{"formula": "gaseous Ru(PhEt)(cod)", "case": "name: (1,5-cyclooctadiene)(ethylbenzene)ruthenium", "xc": "B2GP-PLYP-D3(BJ)//ωB97X-D3(BJ)", "remark": "not checked against measurements; the ion is at best metastable; a dipole-bound anion wouldn't show in this basis", "electron affinity (adiabatic) [eV]": -0.46}
{"formula": "gaseous ZrH(NHMe)3", "case": "name: hydridotris(methylamido)zirconium", "xc": "B2GP-PLYP-D3(BJ)//ωB97X-D3(BJ)", "remark": "not checked against measurements; the ion is at best metastable", "electron affinity (adiabatic) [eV]": -0.39, "anion VDE [eV]": 0.12}
{"formula": "gaseous ZnMePh", "case": "name: methyl(phenyl)zinc", "xc": "B2GP-PLYP-D3(BJ)//ωB97X-D3(BJ)", "remark": "not checked against measurements; the ion is at best metastable", "electron affinity (adiabatic) [eV]": -0.32, "anion VDE [eV]": 0.46}
{"formula": "gaseous CrO(NH2)2", "case": "name: diamidooxochromium", "xc": "ωB97M-V//ωB97X-D3(BJ)", "remark": "not checked against measurements", "electron affinity (adiabatic) [eV]": 1.40}
{"formula": "gaseous TaMeCl3", "case": "name: trichloro(methyl)tantalum", "xc": "CCSD(T)//ωB97X-D3(BJ)", "remark": "not checked against measurements; a ground state's spin is unsure", "electron affinity (adiabatic) [eV]": 1.40, "anion VDE [eV]": 1.78}
{"formula": "gaseous Sn(dmamp)2", "case": "name: bis(1-dimethylamino-2-methyl-2-propoxo)tin", "xc": "r²SCAN-D4//ωB97X-D3(BJ)", "remark": "not checked against measurements; the ion is at best metastable", "adiabatic electron affinity (anion optimises to a rearranged structure) [eV]": -0.07, "VDE of the rearranged anion [eV]": 1.14}
{"formula": "gaseous SiMe2(CH2tBu)", "case": "name: dimethyl(neopentyl)silicon", "xc": "ωB97M-V//ωB97X-D3(BJ)", "remark": "not checked against measurements", "electron affinity (adiabatic) [eV]": 1.06}
{"formula": "gaseous Hf(NMe2)4", "case": "name: tetrakis(dimethylamido)hafnium (TDMAH)", "xc": "ωB97M-V//ωB97X-D3(BJ)", "remark": "not checked against measurements; the ion is at best metastable", "electron affinity (adiabatic) [eV]": -0.72, "anion VDE [eV]": 0.38}